Relaxed structures from a DFT study of these cases:
- an O vacancy with added 2 H near the interface of orthorhombic Hf0.5Zr0.5O2(100) on amorphous SiO2
- an O vacancy near the interface of orthorhombic Hf0.5Zr0.5O2(100) on amorphous SiO2

They can include metastable forms and reference structures, such as a clean host or a free molecule. Learned potentials proposed many of the starting structures, and made any amorphous part.

A periodic cell (H2Hf25O173Si37Zr25, charge +3, net moment 1 μB), relaxed in r2SCAN:
262
Lattice="11.3069 0 0 0.0483 11.343 0 0 0 25.8547" pbc="T T T"
O 2.811 5.996 0.048
O 11.167 10.276 0.032
O 6.743 1.079 0.168
O 4.713 7.789 0.215
O 9.306 1.9 0.308
O 0.321 6.757 0.28
O 7.16 8.81 0.27
O 2.437 10.855 0.327
O 4.849 4.153 0.444
Zr 9.102 4.122 0.942
Hf 1.048 4.95 0.937
Zr 2.438 1.842 0.958
Zr 4.609 5.934 1.22
Zr 11.318 8.59 1.152
Hf 3.646 9.52 1.323
Zr 6.868 10.716 1.263
Hf 10.483 0.611 1.424
Hf 5.907 2.8 1.361
Hf 8.223 7.405 1.375
O 1.95 8.428 1.747
O 8.818 10.726 1.725
O 4.272 1.568 1.798
O 10.915 3.688 1.843
O 6.549 6.225 1.833
O 7.702 3.324 2.436
O 0.966 1.078 2.468
O 2.038 3.41 2.47
O 9.934 7.926 2.532
O 5.375 10.115 2.464
O 3.237 5.591 2.611
O 8.88 5.625 2.572
O 4.192 7.944 2.722
O 11.07 10.225 2.674
O 6.522 1.034 2.757
O 0.722 6.148 2.904
O 7.516 8.666 2.979
O 3.054 10.714 3.017
O 9.814 1.605 3.119
O 5.315 3.965 3.062
Zr 0.282 2.85 3.623
Zr 7.06 5.107 3.635
Zr 2.433 7.316 3.598
Zr 4.684 0.555 3.671
Zr 9.294 9.695 3.698
Hf 7.988 1.825 4.02
Hf 3.455 4.077 3.996
Hf 10.315 6.308 3.985
Hf 5.7 8.579 3.998
Hf 1.264 10.898 3.982
O 3.521 1.985 4.477
O 10.363 4.251 4.51
O 5.844 6.524 4.484
O 1.282 8.797 4.457
O 8.121 11.101 4.538
O 0.537 1.283 5.042
O 9.609 8.092 5.04
O 7.324 3.56 5.067
O 2.79 5.813 5.094
O 5.092 10.342 5.055
O 8.493 5.83 5.199
O 1.713 3.551 5.254
O 3.974 8.083 5.291
O 10.754 10.384 5.264
O 6.197 1.296 5.356
O 4.694 4.239 5.749
O 0.228 6.526 5.694
O 7.004 8.82 5.682
O 2.503 11.077 5.713
O 9.204 2.019 5.765
Zr 0.118 8.628 6.248
Zr 2.348 1.797 6.296
Zr 9.13 4.088 6.278
Zr 4.599 6.338 6.277
Zr 6.893 10.881 6.295
Hf 10.406 0.633 6.6
Hf 1.397 5.137 6.634
Hf 8.18 7.423 6.564
Hf 3.683 9.679 6.608
Hf 5.872 2.877 6.684
O 6.466 6.238 7.1
O 1.955 8.565 7.134
O 4.166 1.726 7.241
O 10.993 3.978 7.162
O 8.708 10.86 7.205
O 0.858 1.13 7.604
O 9.944 7.957 7.627
O 7.646 3.428 7.711
O 3.171 5.65 7.705
O 5.443 10.219 7.689
O 8.835 5.69 7.817
O 11.068 10.22 7.832
O 4.303 7.97 7.864
O 6.543 1.147 8.048
O 2.039 3.393 7.983
O 0.801 6.271 8.339
O 7.563 8.541 8.289
O 9.811 1.764 8.432
O 3.104 10.821 8.393
O 5.267 3.96 8.485
Zr 0.193 2.918 8.937
Zr 6.986 5.246 8.864
Zr 2.531 7.436 8.878
Zr 9.26 9.738 8.886
Zr 4.764 0.603 9.01
Hf 1.243 10.838 9.136
Hf 10.269 6.434 9.15
Hf 5.737 8.676 9.237
Hf 7.994 1.901 9.342
Hf 3.441 4.065 9.353
O 5.696 6.579 9.69
O 1.268 8.8 9.672
O 10.358 4.393 9.817
O 8.417 11.283 10.043
O 0.701 1.249 10.104
O 3.642 2.006 10.087
O 9.686 8.161 10.22
O 7.366 3.704 10.343
O 2.778 5.832 10.307
O 5.172 10.398 10.323
O 8.438 6.001 10.37
O 10.786 10.409 10.397
O 3.92 8.201 10.53
O 1.642 3.569 10.679
O 6.318 1.364 10.759
O 7.189 8.98 10.775
O 0.061 6.577 11.012
O 9.214 2.278 11.148
O 2.389 10.945 11.127
O 4.663 4.296 11.233
Zr 2.146 1.637 11.486
Zr 9.102 4.335 11.485
Zr 4.473 6.439 11.498
Zr 0.175 8.699 11.47
Hf 9.965 0.454 11.68
Zr 6.821 10.745 11.748
Hf 8.334 7.582 11.767
Hf 6.062 3.071 11.885
Hf 1.272 5.321 11.912
O 6.428 6.582 12.127
Hf 3.444 9.53 12.205
O 1.908 8.307 12.269
O 10.87 4.078 12.544
O 0.269 1.553 12.575
O 8.344 0.028 12.69
O 9.896 8.262 12.879
O 3.07 5.849 12.97
O 8.819 5.908 12.975
O 10.925 10.421 12.975
O 4.649 7.949 13.138
O 5.144 10.716 13.105
O 7.384 3.981 13.171
O 5.487 1.894 13.333
O 7.245 8.67 13.296
O 3.065 0.958 13.397
Si 0.204 2.905 13.444
O 1.8 3.379 13.432
Si 6.169 7.512 13.501
O 0.774 6.077 13.723
H 2.555 0.158 13.814
Si 4.641 0.699 13.952
Si 10.322 9.347 14.049
H 4.183 3.655 14.068
Si 7.805 5.297 14.116
O 2.655 10.022 14.097
Si 2.221 6.269 14.379
O 6.591 6.341 14.57
Si 2.882 3.642 14.712
O 10.852 2.636 14.838
O 0.324 8.781 14.787
O 2.611 7.617 15.138
Si 1.878 9.06 15.153
O 9.183 9.629 15.15
O 2.55 5.047 15.403
O 8.617 5.014 15.466
O 4.622 0.729 15.572
O 2.674 2.41 15.725
O 0.244 0.282 15.979
Si 10.902 1.741 16.194
O 9.474 7.367 16.402
O 9.362 1.554 16.616
Si 3.976 1.891 16.551
O 4.912 3.229 16.632
Si 9.345 5.788 16.716
Si 9.193 8.951 16.651
O 1.809 9.66 16.659
O 10.733 5.01 17.001
Si 0.521 10.51 17.167
O 0.418 2.609 17.272
O 7.387 3.107 17.325
O 7.777 9.167 17.445
O 10.465 9.639 17.405
Si 5.956 3.65 17.811
Si 8.585 2.198 17.882
O 3.609 1.419 18.043
Si 11.006 3.815 18.08
O 8.572 5.607 18.101
O 6.033 5.23 18.17
O 0.861 11.296 18.531
O 7.973 0.986 18.735
O 9.649 3.133 18.686
Si 7.06 8.945 18.921
Si 7.294 5.85 19.029
O 5.51 2.83 19.126
O 0.666 4.333 19.236
O 5.442 9.099 19.182
O 7.3 7.416 19.34
Si 4.249 1.888 19.476
O 1.262 6.922 19.659
O 7.775 9.98 19.931
Si 8.41 0.092 20.005
Si 0.285 10.955 20.009
O 10.041 11.293 20.054
O 4.786 0.589 20.237
O 0.509 9.382 20.212
Si 1.089 5.439 20.3
O 7.426 5.058 20.424
O 3.059 8.743 20.419
O 3.272 2.668 20.514
Si 1.536 8.221 20.599
Si 4.668 8.815 20.599
O 2.499 5.086 20.987
O 0.967 0.485 21.141
O 5.001 4.489 21.235
O 7.963 0.89 21.31
O 5.187 7.454 21.32
Si 3.517 3.961 21.49
O 11.301 5.531 21.504
Si 6.531 4.639 21.7
O 5.039 9.922 21.728
Si 4.7 0.153 21.796
O 1.133 7.812 22.134
O 7.101 3.252 22.272
O 3.252 0.412 22.406
Si 7.211 1.663 22.468
Si 1.681 0.666 22.558
O 5.758 0.99 22.686
Si 0.364 6.498 22.744
O 6.506 5.803 22.844
Si 5.442 7.023 22.853
O 3.39 3.704 23.097
O 1.402 2.138 23.181
O 4.029 6.601 23.539
O 1.508 5.852 23.705
O 10.368 6.736 23.66
O 1.204 10.92 23.662
O 8.126 1.455 23.796
O 6.032 8.234 23.779
Si 2.515 2.846 24.152
Si 2.696 6.668 24.432
O 2.272 8.236 24.837
O 3.324 1.733 24.993
Si 10.163 6.436 25.248
Si 1.12 11.097 25.245
Si 7.935 1.926 25.293
Si 5.762 8.73 25.27
O 1.874 3.562 25.528
O 10.659 4.776 25.521
O 7.419 3.421 25.665
O 5.169 10.184 25.706
O 0.606 1.222 25.8
O 8.623 5.902 25.812
O 9.674 7.996 25.841

A periodic cell (H2Hf25O173Si37Zr25, charge +1, net moment 1 μB), relaxed in r2SCAN:
262
Lattice="11.3069 0 0 0.0483 11.343 0 0 0 25.8547" pbc="T T T"
O 11.193 10.254 0.022
O 6.748 1.038 0.147
O 2.865 5.993 0.126
O 4.935 7.643 0.202
O 7.263 8.813 0.237
O 9.32 1.857 0.272
O 0.344 6.756 0.289
O 4.87 4.078 0.395
O 2.455 10.907 0.359
Zr 2.439 1.819 0.933
Zr 9.13 4.09 0.926
Hf 1.095 4.957 0.935
Hf 3.558 9.282 1.045
Zr 4.647 5.823 1.248
Zr 11.307 8.581 1.161
Hf 5.924 2.748 1.344
Zr 6.851 10.666 1.259
Hf 10.483 0.585 1.42
Hf 8.238 7.369 1.376
O 8.817 10.707 1.729
O 4.269 1.554 1.763
O 10.939 3.654 1.811
O 6.601 6.16 1.827
O 1.871 8.418 1.873
O 0.962 1.054 2.448
O 7.712 3.286 2.409
O 2.053 3.375 2.446
O 5.346 10.055 2.404
O 9.932 7.894 2.535
O 3.237 5.553 2.638
O 8.916 5.579 2.557
O 4.179 7.891 2.638
O 6.505 0.99 2.735
O 11.06 10.204 2.675
O 0.73 6.093 2.907
O 7.506 8.64 2.949
O 5.314 3.974 3.002
O 3.036 10.687 3.016
O 9.814 1.588 3.095
Zr 4.623 0.473 3.602
Zr 0.293 2.814 3.601
Zr 7.081 5.078 3.619
Zr 2.447 7.301 3.595
Zr 9.292 9.664 3.696
Hf 5.669 8.561 3.943
Hf 7.976 1.784 3.997
Hf 3.46 4.042 3.994
Hf 10.335 6.268 3.983
Hf 1.281 10.852 3.967
O 5.839 6.498 4.44
O 3.534 1.948 4.462
O 10.37 4.21 4.487
O 1.276 8.765 4.489
O 8.122 11.068 4.518
O 0.545 1.247 5.027
O 7.325 3.521 5.032
O 9.612 8.056 5.029
O 5.093 10.312 5.042
O 2.791 5.779 5.102
O 1.723 3.516 5.235
O 8.499 5.788 5.178
O 6.218 1.262 5.338
O 3.966 8.06 5.251
O 10.739 10.346 5.265
O 6.999 8.785 5.641
O 9.207 1.976 5.726
O 4.709 4.21 5.714
O 0.228 6.49 5.695
O 2.507 11.045 5.716
Zr 4.607 6.313 6.247
Zr 2.362 1.763 6.283
Zr 9.147 4.04 6.258
Zr 0.113 8.603 6.255
Zr 6.896 10.853 6.269
Hf 8.178 7.391 6.531
Hf 10.406 0.599 6.594
Hf 1.412 5.102 6.626
Hf 3.693 9.66 6.612
Hf 5.884 2.838 6.65
O 11.007 3.952 7.124
O 6.467 6.197 7.06
O 1.968 8.544 7.134
O 4.181 1.686 7.223
O 8.706 10.804 7.189
O 0.875 1.094 7.594
O 9.937 7.92 7.611
O 7.648 3.404 7.665
O 3.191 5.629 7.692
O 5.466 10.194 7.706
O 8.839 5.657 7.792
O 4.328 7.945 7.842
O 11.061 10.191 7.843
O 6.56 1.121 8.002
O 2.043 3.379 7.97
O 7.555 8.479 8.248
O 9.81 1.765 8.349
O 0.818 6.259 8.322
O 5.272 3.945 8.435
O 3.119 10.786 8.394
Zr 6.997 5.212 8.836
Zr 0.186 2.88 8.923
Zr 2.547 7.404 8.852
Zr 9.215 9.7 8.904
Zr 4.806 0.592 9.017
Hf 10.277 6.397 9.123
Hf 1.244 10.832 9.127
Hf 5.761 8.655 9.233
Hf 7.994 1.899 9.319
Hf 3.478 4.028 9.342
O 10.364 4.375 9.745
O 5.736 6.572 9.685
O 1.323 8.78 9.693
O 3.615 1.99 9.987
O 8.49 11.313 9.998
O 0.632 1.22 10.109
O 9.719 8.113 10.201
O 7.349 3.691 10.281
O 2.807 5.803 10.301
O 8.439 6.001 10.355
O 5.128 10.345 10.377
O 10.809 10.338 10.395
O 3.936 8.152 10.505
O 6.32 1.342 10.671
O 1.659 3.554 10.68
O 7.31 9.069 10.67
O 9.304 2.263 11.043
O 0.111 6.558 10.995
O 2.38 10.967 11.094
O 4.754 4.298 11.209
Zr 2.211 1.643 11.491
Zr 9.095 4.312 11.465
Zr 4.518 6.375 11.497
Zr 0.207 8.662 11.469
Hf 10.059 0.464 11.607
Hf 8.318 7.591 11.708
Zr 6.853 10.834 11.794
Hf 1.304 5.291 11.883
Hf 6.224 3.113 12.02
Hf 3.536 9.559 12.015
O 6.419 6.768 12.139
O 1.939 8.43 12.327
O 10.881 4.082 12.516
O 8.446 0.049 12.635
O 0.321 1.539 12.614
O 3.091 5.873 12.949
O 9.864 8.187 12.886
O 8.612 5.788 12.973
O 10.93 10.362 12.966
O 3.397 1.312 13.1
O 4.586 8.029 13.131
O 5.049 10.651 13.069
O 7.185 8.929 13.152
O 6.046 1.553 13.28
Si 0.223 2.923 13.42
O 1.796 3.45 13.424
Si 6.139 7.764 13.467
O 6.646 4.267 13.641
O 0.799 6.104 13.702
Si 4.752 0.758 13.805
H 4.239 3.619 14.03
Si 10.265 9.313 14.017
Si 7.57 5.456 14.219
Si 2.246 6.288 14.347
O 2.548 10.12 14.25
H 2.232 11.028 14.358
O 6.63 6.767 14.649
Si 2.924 3.649 14.654
O 10.868 2.696 14.825
O 0.236 8.756 14.837
O 2.589 7.652 15.133
O 9.112 9.599 15.113
Si 1.767 9.026 15.239
O 4.632 0.794 15.442
O 2.634 5.07 15.358
O 8.464 5.168 15.537
O 2.672 2.433 15.685
O 0.3 0.336 15.944
Si 10.942 1.797 16.167
Si 3.995 1.899 16.47
O 9.485 7.423 16.517
O 9.407 1.557 16.588
O 4.919 3.244 16.607
Si 9.122 8.998 16.643
O 1.685 9.627 16.745
Si 9.3 5.837 16.756
O 10.683 5.018 16.978
Si 0.439 10.584 17.174
O 0.432 2.67 17.262
O 7.403 3.081 17.296
O 7.693 9.19 17.424
O 10.341 9.787 17.386
Si 8.603 2.174 17.847
Si 5.974 3.628 17.782
O 3.644 1.389 17.963
Si 10.977 3.846 18.079
O 6.058 5.201 18.172
O 8.604 5.61 18.18
O 0.69 0.098 18.506
O 8.01 0.937 18.678
O 9.644 3.11 18.677
Si 7.003 8.942 18.906
O 5.532 2.785 19.085
Si 7.29 5.842 19.055
O 5.39 9.081 19.182
O 0.581 4.373 19.275
O 7.259 7.416 19.322
Si 4.252 1.858 19.414
O 1.229 6.924 19.657
O 7.723 9.973 19.917
Si 8.375 0.076 19.992
O 0.539 9.413 19.997
Si 0.246 10.986 19.986
O 9.996 11.244 20.143
O 4.765 0.56 20.196
Si 1.104 5.452 20.328
O 3.267 2.651 20.439
O 3.036 8.731 20.426
O 7.425 5.071 20.458
Si 1.492 8.258 20.545
Si 4.64 8.794 20.617
O 2.569 5.092 20.873
O 0.944 0.455 21.142
O 5.023 4.411 21.212
O 7.891 0.918 21.251
O 5.167 7.437 21.334
Si 3.518 3.935 21.435
O 0.137 5.535 21.628
Si 6.527 4.622 21.723
O 5.024 9.919 21.723
Si 4.679 0.15 21.767
O 0.977 7.974 22.06
O 7.128 3.252 22.301
O 3.23 0.42 22.357
Si 7.189 1.658 22.463
Si 1.663 0.657 22.558
O 5.722 1.01 22.651
Si 0.41 6.633 22.796
O 6.468 5.775 22.86
Si 5.442 7.03 22.882
O 3.327 3.714 23.034
O 1.372 2.134 23.153
O 4.061 6.698 23.635
O 10.366 6.752 23.664
O 6.16 8.23 23.725
O 1.215 10.91 23.661
O 8.11 1.395 23.772
O 1.589 6.233 23.812
Si 2.492 2.849 24.124
Si 2.796 6.946 24.641
O 3.309 1.726 24.937
O 2.631 8.471 25.16
Si 5.88 8.67 25.235
Si 1.145 11.083 25.248
Si 7.942 1.881 25.276
Si 10.187 6.42 25.251
O 1.87 3.567 25.491
O 10.694 4.774 25.506
O 7.444 3.381 25.635
O 5.212 10.095 25.631
O 0.602 1.209 25.776
O 8.644 5.871 25.799
O 9.686 7.967 25.843

A periodic cell (H2Hf25O173Si37Zr25, charge +2), relaxed in r2SCAN:
262
Lattice="11.3069 0 0 0.0483 11.343 0 0 0 25.8547" pbc="T T T"
O 11.175 10.267 0.029
O 2.864 5.997 0.125
O 6.734 1.051 0.159
O 4.941 7.645 0.195
O 7.261 8.821 0.241
O 9.305 1.868 0.281
O 0.339 6.763 0.291
O 4.859 4.08 0.413
O 2.441 10.904 0.353
Zr 2.432 1.823 0.932
Zr 9.121 4.098 0.926
Hf 1.09 4.962 0.923
Hf 3.55 9.272 1.006
Zr 4.641 5.833 1.246
Zr 11.294 8.588 1.158
Zr 6.836 10.671 1.254
Hf 10.469 0.595 1.421
Hf 5.918 2.752 1.355
Hf 8.231 7.374 1.374
O 8.802 10.717 1.739
O 4.26 1.561 1.774
O 10.93 3.665 1.819
O 6.593 6.165 1.839
O 1.864 8.426 1.865
O 7.704 3.296 2.426
O 5.332 10.066 2.4
O 0.945 1.065 2.455
O 2.046 3.381 2.457
O 9.92 7.903 2.536
O 3.233 5.56 2.642
O 8.908 5.585 2.565
O 4.173 7.896 2.626
O 11.048 10.211 2.677
O 6.497 0.999 2.753
O 0.721 6.104 2.916
O 5.308 3.975 3.025
O 7.495 8.646 2.956
O 3.021 10.704 3.028
O 9.8 1.596 3.11
Zr 4.604 0.479 3.596
Zr 0.281 2.827 3.597
Zr 7.071 5.084 3.622
Zr 2.437 7.309 3.578
Zr 9.276 9.676 3.688
Hf 5.655 8.569 3.93
Hf 7.964 1.794 4.007
Hf 3.45 4.049 3.995
Hf 10.323 6.279 3.979
Hf 1.265 10.864 3.96
O 3.525 1.957 4.477
O 10.359 4.222 4.508
O 5.825 6.505 4.454
O 1.261 8.772 4.487
O 8.113 11.077 4.534
O 0.533 1.259 5.034
O 9.6 8.068 5.033
O 5.083 10.318 5.038
O 7.315 3.532 5.058
O 2.781 5.788 5.106
O 1.706 3.526 5.243
O 8.484 5.804 5.188
O 3.95 8.068 5.24
O 10.723 10.363 5.27
O 6.215 1.27 5.373
O 4.698 4.217 5.74
O 0.209 6.498 5.705
O 6.984 8.791 5.65
O 2.485 11.054 5.723
O 9.197 1.995 5.755
Zr 4.596 6.321 6.238
Zr 0.104 8.612 6.238
Zr 2.345 1.771 6.273
Zr 9.133 4.06 6.26
Zr 6.886 10.85 6.269
Hf 8.169 7.405 6.535
Hf 10.399 0.614 6.586
Hf 1.396 5.114 6.619
Hf 3.676 9.66 6.588
Hf 5.875 2.847 6.667
O 6.459 6.209 7.084
O 1.954 8.54 7.126
O 4.162 1.706 7.235
O 10.987 3.962 7.159
O 8.695 10.841 7.203
O 0.851 1.119 7.606
O 9.927 7.94 7.617
O 7.64 3.413 7.707
O 3.175 5.631 7.695
O 5.437 10.205 7.695
O 8.833 5.67 7.804
O 4.31 7.951 7.834
O 11.056 10.205 7.839
O 2.032 3.381 7.97
O 6.532 1.134 8.054
O 0.804 6.257 8.333
O 7.549 8.518 8.267
O 9.796 1.768 8.418
O 3.094 10.799 8.383
O 5.269 3.947 8.484
Zr 6.984 5.226 8.838
Zr 2.527 7.417 8.842
Zr 0.19 2.898 8.932
Zr 9.24 9.725 8.882
Zr 4.748 0.592 8.996
Hf 10.266 6.421 9.127
Hf 1.227 10.851 9.129
Hf 5.738 8.668 9.213
Hf 7.987 1.893 9.331
Hf 3.44 4.044 9.327
O 5.7 6.572 9.675
O 1.297 8.796 9.674
O 10.358 4.39 9.819
O 3.614 1.999 10.02
O 8.435 11.298 10.028
O 0.624 1.235 10.119
O 9.701 8.139 10.197
O 2.798 5.817 10.296
O 7.35 3.692 10.36
O 8.435 5.996 10.354
O 5.109 10.366 10.366
O 10.786 10.371 10.404
O 3.92 8.18 10.502
O 6.293 1.343 10.738
O 1.64 3.567 10.668
O 7.215 9.024 10.728
O 0.108 6.591 10.999
O 2.37 10.955 11.088
O 9.203 2.279 11.164
O 4.668 4.263 11.264
Zr 2.18 1.644 11.501
Zr 9.095 4.339 11.475
Zr 4.501 6.412 11.474
Zr 0.224 8.693 11.466
Hf 10.027 0.468 11.652
Hf 8.343 7.606 11.721
Zr 6.849 10.775 11.768
Hf 6.082 3.034 11.91
Hf 1.294 5.309 11.884
Hf 3.544 9.582 12.033
O 6.448 6.617 12.103
O 1.96 8.437 12.317
O 10.868 4.103 12.535
O 0.294 1.575 12.602
O 8.461 11.327 12.664
O 9.895 8.302 12.843
O 3.085 5.881 12.936
O 8.841 5.949 12.954
O 10.973 10.449 12.997
O 3.327 1.226 13.119
O 4.651 7.967 13.102
O 5.112 10.676 13.078
O 7.38 4.041 13.161
O 7.241 8.729 13.242
O 5.889 1.726 13.384
Si 0.216 2.942 13.436
O 1.797 3.455 13.414
Si 6.176 7.562 13.463
O 0.801 6.114 13.705
Si 4.704 0.751 13.847
H 4.234 3.628 14.007
Si 10.299 9.377 14.02
Si 7.823 5.352 14.092
O 2.592 10.109 14.23
Si 2.253 6.297 14.342
H 2.28 11.023 14.317
O 6.62 6.411 14.548
Si 2.921 3.657 14.652
O 10.88 2.7 14.843
O 0.269 8.775 14.81
O 2.615 7.658 15.119
O 9.145 9.636 15.117
Si 1.796 9.033 15.233
O 2.646 5.079 15.35
O 8.635 5.061 15.446
O 4.569 0.738 15.478
O 2.666 2.439 15.671
O 0.292 0.329 15.95
Si 10.945 1.794 16.186
O 9.474 7.401 16.432
Si 3.963 1.882 16.486
O 9.409 1.565 16.602
O 4.92 3.207 16.588
Si 9.142 8.983 16.627
Si 9.347 5.815 16.715
O 1.715 9.638 16.731
O 10.739 5.048 17.025
Si 0.452 10.571 17.176
O 0.441 2.666 17.276
O 7.396 3.077 17.302
O 7.713 9.169 17.404
O 10.375 9.735 17.384
Si 5.958 3.608 17.78
Si 8.607 2.186 17.863
O 3.59 1.404 17.979
Si 11.004 3.846 18.102
O 8.553 5.593 18.079
O 6.022 5.185 18.156
O 0.699 0.087 18.503
O 8.021 0.953 18.703
O 9.648 3.136 18.677
Si 7.02 8.929 18.89
Si 7.275 5.827 19.009
O 5.508 2.768 19.079
O 5.411 9.079 19.176
O 0.616 4.35 19.301
O 7.268 7.398 19.292
Si 4.221 1.856 19.428
O 1.246 6.918 19.661
O 7.756 9.954 19.892
Si 8.392 0.064 19.997
O 0.556 9.409 20.002
Si 0.262 10.981 19.989
O 10.014 11.246 20.143
O 4.73 0.549 20.195
Si 1.123 5.45 20.342
O 7.432 5.053 20.409
O 3.055 8.732 20.424
O 3.257 2.655 20.463
Si 1.513 8.254 20.547
Si 4.66 8.795 20.612
O 2.585 5.106 20.904
O 0.965 0.457 21.136
O 5.038 4.4 21.209
O 7.896 0.866 21.276
O 5.182 7.435 21.327
Si 3.531 3.94 21.451
O 0.139 5.537 21.629
Si 6.551 4.615 21.692
O 5.051 9.918 21.719
Si 4.678 0.145 21.769
O 1 7.97 22.064
O 7.161 3.245 22.263
O 3.235 0.391 22.386
Si 7.192 1.653 22.455
Si 1.669 0.653 22.559
O 5.713 1.031 22.638
O 6.497 5.769 22.83
Si 0.416 6.634 22.795
Si 5.462 7.017 22.869
O 3.348 3.718 23.052
O 1.389 2.134 23.154
O 4.082 6.68 23.631
O 10.373 6.76 23.666
O 6.176 8.215 23.722
O 1.191 10.918 23.662
O 8.095 1.403 23.782
O 1.593 6.222 23.813
Si 2.502 2.851 24.127
Si 2.809 6.934 24.625
O 3.312 1.73 24.953
O 2.643 8.463 25.141
Si 10.183 6.426 25.248
Si 5.886 8.669 25.223
Si 1.127 11.093 25.246
Si 7.927 1.892 25.28
O 1.867 3.569 25.493
O 10.686 4.778 25.508
O 7.43 3.392 25.648
O 5.212 10.094 25.618
O 0.592 1.218 25.784
O 8.638 5.878 25.802
O 9.679 7.973 25.844
